Calculated properties

Crystal; Symmetry; System; Theory; Remark; Result
first transition state in the aqueous cleavage of the Ga-O bond of Ga(OH)2(H2O)-OIn(OH)2(H2O) (a cluster model of an oxide of In, Ga, Zn or Sn, such as IGZO or ITO) by oxalic acid; -; "3 further explicit waters, etchant at 1 mol/L, a path on which the metal first binds the new group; at this point: Ga-O forms"; B3LYP-D4/C-PCM; -; magnitude of the imaginary frequency ν‡ 63 1/cm
SiBrN(CH3)2* → N(CH3)2* + SiBr* step on the Si-terminated ZrSi2(021) slab (bulk axes ordered c < a < b); -; -; optB88-vdW//rev-vdW-DF2; not checked against measurements; energy change of the surface reaction, each species adsorbed on its own -0.67 eV
CHCHC/Si-covered δ-Ni2Si(100) (b < a < c, Ni-terminated, 15.3 Si/nm²); -; slab area 1.05 × 10⁻¹⁴ cm² per cell; RPBE//rev-vdW-DF2; the same calculation in rev-vdW-DF2 missed its lab check on clean surfaces; "E_form using CH4 gas and H2 gas as references 4.55 eV; shift in adsorption energy vs. the clean surface (positive if weaker) -0.11 eV"
pristine Mo(110) slab; -; "band of the rock of CH3 bonded to three Mo (mixed with the symmetric Mo-C stretch of CH3 bonded to three Mo; the lower in wavenumber of 2 such; one mode per cell) at the reacting site after the step NMe2* → NMe* + CH3* (earlier: NMe2 is adsorbed alone), computational cell 1.1 nm² in area"; rev-vdW-DF2; "not checked against measurements; the product may have lower forms"; out-of-plane IR intensity per cell 0.0 km/mol
gas-phase dissociative electron attachment e⁻ + BMe2(CH2Ph) → BMe2 + CH2Ph⁻; -; -; PBE0-D3(BJ)//ωB97X-D3(BJ); not checked against measurements; thermochemical threshold Eth(0 K) 2.93 eV
amorphous In-Ga-Zn oxide (In:Ga:Zn = 4:1:1); -; "O atom (bonded to 3 In and 1 Zn; 3.76 Å from the defect) at interstitial H (charge -1; as H on metal; nearest metals In at 1.8 Å, In at 3.1 Å, In at 3.4 Å, In at 3.5 Å and In at 3.5 Å)"; DFT (r2SCAN); "such values missed their lab check; a learned potential made the glass; usually not the lowest form at this charge"; "electric quadrupole coupling constant C_Q of the O-17 nucleus -2.95 MHz; quadrupole asymmetry parameter η 0.53"
hydroxylated (0001) surface of α-Al2O3 at a bridging OH coverage of 15.3 nm⁻²; -; band of the C-H stretch of CH bonded to two C and Ru (5 modes per cell) at the reacting site after the step O-H* + RuCp2 → O-Ru(C5H5)* + CpH, computational cell 1.4 nm² in area; DFT (PBEsol); "not checked against measurements; the product may have lower forms; rough, from few k-points"; absolute IR intensity A per cell (E ∥ surface, both directions summed) 70 km/mol
InAl3As4; P-43m; interstitial Co, an ordered alloy; DD-RSH-CAM; -; "dNN(Co–As) at q = +2 2.49 Å; dNN(Co–Al) at q = +1 2.57 Å"
layered hexagonal AlN co-doped with 25 cat% Be and 25 cat% Sn, held flat; -; stress-free, Al24Be12Sn12N48 SQS supercell, one configuration; HSE06 on r2SCAN+rVV10 geometries; not checked against measurements; relative energy with respect to the wurtzite phase 300.7 meV per formula unit
ordered Hf0.5Zr0.5O2; No. 7; titanium–strontium complex (Ti_Hf–Sr_Hf), polar orthorhombic phase, Hf and Zr in alternate (001) planes, charge -1, spin 1/2, about C1 symmetry, nucleus: Ti with 6 O at 1.77 to 2.22 Å, part of the defect, 3.87 Å from the atom with the most spin; r2SCAN on HSE06 geometries; "not checked against measurements; this charge is never the stable one"; ⁴⁷Ti quadrupolar coupling constant -35.3 MHz
initially bare rutile TiO2(110), after replacing 2.6 O per nm² by S; -; periodic surface cell, 1.15 nm² in area; r2SCAN+rVV10; sensitive to the slab's thickness; "average Bader charge, before surface modification, on surface Ti atoms that receive 1 added S 2.34 e; mean net atomic charge (Bader) after modification, surface Ti with 1 added S neighbours 2.25 e; average initial length of the Ti–O back bonds left unbroken by the modification, for surface Ti atoms that bond to 1 added S 1.997 Å; mean d(Ti–O) of intact back bonds, post-modification, surface Ti with 1 added S 1.961 Å"
Al2O3 on 4H-SiC(0001); -; "Al atom (bonded to 5 O at 1.82 to 2.01 Å; 1.7 Å from the defect's centre; 1.9 Å into the amorphous Al2O3 from the interface at the C face (000-1) of 4H-SiC) at an O vacancy (charge +2; 2.1 Å into the amorphous Al2O3 from the interface at the C face (000-1) of 4H-SiC) in a stack"; hybrid DFT (HSE06); "one small model of the interface; includes a wider rearrangement of the stack"; IAO partial charge on Al in the ground state 1.28 e
two-step (AB) thermal ALD of Pt on single-crystal Pt(111), A = Pt(CH3)2(CO)2, B = NH3; -; doses: 10 Pa for 2 s then 100 Pa for 10 s, with 5 s purges; a mean-field microkinetic model on RPBE//rev-vdW-DF2 (worse than guessing on published processes); "this model missed its lab check; the model has no sink for the precursor's carbon, so any that stays limits growth; saturation is unsure, as dense layers rebuild the surface; self-limited growth, with solid C favoured"; net growth per cycle of platinum at a deposition temperature of 400 °C 0.16 atoms/nm²
amorphous oxide with a metal composition of In:Ga:Zn = 2:3:1; -; "O atom (bonded to 1 Ga and 2 Zn; 3.53 Å from the defect) at an O vacancy (charge 0; the missing O was bonded to 1 In and 2 Ga; nearest metals In at 1.3 Å, Ga at 1.8 Å, Ga at 2.4 Å, In at 3.3 Å and Zn at 3.5 Å)"; DFT (r2SCAN); "not checked against measurements; a learned potential made the glass; with the core hole its sign may differ"; "O 1s BE shift (initial state only) vs. mean O BE of the defect-free film -0.16 eV; change in the atom's initial-state O 1s binding energy on introducing the defect -0.04 eV"
Nb_Ni in a-Ni55W45; -; site average; PBEsol on r2SCAN geometries; "not checked against measurements; a learned potential made the glass; only 1 site gave a value; sites were chosen for an easy hop of the host's atom"; ΔE‡ for the hop into a neighboring Ni vacancy 0.05 eV
beta-Si3N4; P63/m; H on N's site, 2c (on the threefold axis) N site, charge -2, H relaxed off the site, like an interstitial beside a vacancy; hybrid DFT (HSE06); rough, as an atom is too loosely held to be harmonic; "longitudinal spring constant between hydrogen and its nearest silicon atom among the neighbors of its relaxed and initial positions 7.0 eV/Å²; longitudinal force constant between H and the 2nd nearest of the Si atoms neighboring it or its starting site 1.5 eV/Å²; longitudinal spring constant between hydrogen and its nearest nitrogen atom among the neighbors of its relaxed and initial positions 3.7 eV/Å²; longitudinal force constant between H and the 2nd nearest of the N atoms neighboring it or its starting site 3.4 eV/Å²; H–N bond-stretching force constant (3rd closest N atom among the neighbours of H and of its original site) 1.6 eV/Å²; H–Si bond-stretching force constant (3rd closest Si atom among the neighbours of H and of its original site) 1.8 eV/Å²"
tetragonal TiTaN2; No. 141; interstitial hydrogen (H_i) diffusion, at the top saddle point of three-dimensional migration, H with 1 Ti, 1 Ta and 2 N neighbours; DFT (r2SCAN); the real crystal is probably full of vacancies, unlike this ideal one; "shortest H-Ti interatomic distance 1.60 Å; shortest H-Ta interatomic distance 1.67 Å; shortest H-N interatomic distance 1.82 Å; shortest distance from H to any Ti site of the undistorted host lattice 1.42 Å; jump length λ of the hydrogen atom 2.18 Å"
HCHO adsorbed on Rh(111) precovered with 3.0 CH2CHCH2 per nm²; -; 1.01 nm² cell; RPBE//rev-vdW-DF2; the same calculation in rev-vdW-DF2 missed its lab check on clean surfaces; "chemisorption or physisorption energy (negative if bound) -0.03 eV; shift in adsorption energy vs. the clean surface (positive if weaker) 0.31 eV"
H-terminated Si(100)-(2×1) (one H per dimer atom); -; gain peak (mostly the C-N stretch of N bonded to C and Mo) in the infrared difference spectrum (after less before, reacting groups only, field normal to the surface, 20 cm-1 line width) of the step Si-H* + Mo(NtBu)2(NMe2)2 → Si-Mo(NtBu)2(NMe2)* + HNMe2, computational cell 1.2 nm² in area; r2SCAN+rVV10; the product may have lower forms; harmonic frequency ω 1251 1/cm
pristine (111) facet of Al; -; ordered monolayer of the thiol C12H10S (R-SH → RS* + ½ H2, R = biphenyl-4-yl), 4.15 molecules/nm², 2 per cell; optB88-vdW on rev-vdW-DF2 geometries; "not checked against measurements; a thicker slab binds a little more weakly"; per-molecule reaction energy ΔEr (from the uncoated surface and gaseous reactant, ΔEr < 0 favorable) -2.06 eV
hexagonal TaN; No. 189; vacancy-mediated migration of germanium, substituting for Ta, as a complex with a vacant Ta site; RPBE on r2SCAN geometries; "not checked against measurements; may not be converged with the cell's size; a structure wasn't relaxed in its final electronic state"; solute–vacancy binding enthalpy at 0 K (positive when the pair is bound) -0.29 eV
outward diffusion of O at the Al-terminated γ-TiAl(110) surface; -; indices of the four-atom cell, the most weakly bound atom of an adsorbed layer of 10.2 O atoms/nm² (7 per cell), with the others left on the surface, from its most stable site 2.15 to 5 Å deep to that up to 2.15 Å deep; r2SCAN+rVV10 + harmonic transition-state theory on rescaled rev-vdW-DF2 geometries and vibrations; "not checked against measurements; the slab may have a lower magnetic state"; "common logarithm of the first-order rate constant (s⁻¹) at 200 °C 2.0; common logarithm of the first-order rate constant (s⁻¹) at 300 °C 4.0; common logarithm of the first-order rate constant (s⁻¹) at 400 °C 5.3"
baddeleyite-type HfO2; -; vacancy–calcium complex (v_O–Ca_Hf), 3-coordinate O site, mean O–Hf bond length 2.08 Å, spin-only moments 1 μB (charge +1) and 0 μB (charge 0); hybrid DFT (HSE06); one charge is never the lowest (negative U); "(0/+) defect level above the top of the valence band 0.57 eV; donor ionization energy (0/+) 5.15 eV"
a-InGaZnO4 cooled at a rate of 3 × 10¹² K/s; -; O atom (neighbours Ga at 1.90 Å (which has 4 O), In at 2.18 Å (5 O), In at 2.27 Å (6 O), In at 2.27 Å (5 O)), pristine, quenched model 3, 1 eV broadening, energies calibrated against the measured ZnO peak; LAK with a full core hole on r2SCAN geometries; "such values missed their lab check; a learned potential made the glass"; "oxygen K-edge photoabsorption onset (defined by σ reaching 0.25 Mb) 532.23 eV; O K-edge XAS centroid (528–548 eV) 538.47 eV; X-ray absorption peak energy Ep (O K edge, 1st of 3 peaks) 533.9 eV; hν at the 2nd of 3 O K-edge absorption maxima 538.4 eV; O K-edge XANES peak position (peak 3 of 3) 543.3 eV"
dissociation of adsorbed SiH3CH3 into adsorbed SiH2CH3 and H on Ni/Si-terminated NiSi(010) (b < a < c setting); -; -; rev-vdW-DF2; the barrier may be too low, as DFT didn't follow the whole path; "TS Si···H distance (bond cleavage) 2.21 Å; magnitude of the TS imaginary frequency with the slab atoms held fixed 435 1/cm; net Bader charge of the adsorbate at the transition state 0.03 e; E_ZPE(TS) − E_ZPE(IS) -0.06 eV"
perovskite BaZrO3 with 2 Na for Ba and 1 O vacancy in 8 formula units; -; lowest arrangement found, stress-free, space group Pmm2; r2SCAN+rVV10; not checked against measurements; "effective coordination number of Na 6.3; maximum atomic displacement of Na relative to its ideal position 0.52 Å; mean distance between zirconium and its coordinating neighbours 2.084 Å; length of the shortest bond to any zirconium atom 1.947 Å; effective coordination number of Zr 5.7; maximum atomic displacement of Zr relative to its ideal position 0.16 Å"
cubic W; No. 223; vacancy-mediated migration of iron, substituting for W, as a complex with a vacant W site; PBEsol on r2SCAN geometries; -; Fe magnetic moment in the lowest-energy configuration 1.34 Bohr magnetons
product complex of the gas-phase ligand exchange Sn(N(CH3)2)4 + Zn(C2H5)2 → Sn(N(CH3)2)3(C2H5) + Zn(N(CH3)2)(C2H5); -; spin singlet; ωB97X-D3(BJ); -; "entropy with respect to the infinitely separated reactants (298 K, 1 bar) -208.2 J/(mol K); N–Zn distance for the extra bond between the two reactants 2.07 Å; MBO(N–Zn) for the additional bond between reactants 1 and 2 0.41; sum of Hirshfeld atomic charges Σq over the fragment from reactant 1 -0.11 e"
SrO in the rock-salt structure with Mg occupying 2 of the 16 Sr sites in the cell; -; one quasi-random cell, stress-free, space group Cm, pseudocubic axes a ≤ b ≤ c, single domain at 0 K and fixed strain; DFT (PBEsol); "the same calculation in r2SCAN+rVV10 missed its lab check; a very soft mode makes the permittivity uncertain along one axis; the cell is polar, so this may be a frozen ferroelectric's response"; "smallest principal component of the static permittivity tensor 18.9; middle eigenvalue of ε_static 20.1; largest principal zero-frequency dielectric constant 67.1"
cleavage of the Ge-H bond in GeH2(GeH3)-H (Ge cluster model) by aqueous NH2O⁻; -; 3 additional explicit water molecules, 1 M etchant, associative mechanism; r2SCAN-D4/SMD//B3LYP-D4; "this method missed its lab check; ωB97M-V's barriers for Ge and SiGe are far above those from measured etch rates"; "Gibbs free energy barrier at 25 °C (largest rise from the reactants or any preceding minimum) 121.1 kJ/mol; common logarithm of the transition-state theory (TST) rate per bond per second in 1 molar etchant at 25 °C -8.4"
the reaction H2O* + Cl* → HCl* + OH* on Al-terminated NiAl(100); -; -; harmonic transition-state theory on r2SCAN+rVV10//rev-vdW-DF2; "the same calculation in rev-vdW-DF2 missed its lab check on barriers; freeing the products takes more than this barrier; a lower minimum lies just before the saddle; no saddle, and the path may rise further; a reactant or product has no intact minimum"; "log10 of the forward rate constant in s⁻¹ at 200 °C, per site at unit coverages 3.8; log10 of the forward rate constant in s⁻¹ at 300 °C, per site at unit coverages 5.4; log10 of the forward rate constant in s⁻¹ at 400 °C, per site at unit coverages 6.5"
ZnO(0001) (wurtzite, hydroxylated, 5.6 bridging OH/nm²); -; "surface Zn atom (bonded to 5 O; 1.1 Å below the adsorbate-free surface's top heavy atom; one of 2 alike) beside intact adsorbed SiMe3(NMe2), surface coverage 0.92 nm⁻²"; HSE06 ΔSCF on r2SCAN+rVV10 geometries; "its lab check passed, but had no case like this; the slab has an unscreened polarization field; the slab's own field lowers the top's lines by roughly 0.2 eV against the substrate's; its calibration, in a metal, may not carry over; a bond of the surface opens"; binding energy Eb of the zinc 2p3/2 level with respect to the vacuum level of the surface without adsorbates (calibrated to one measured line) 1024.28 eV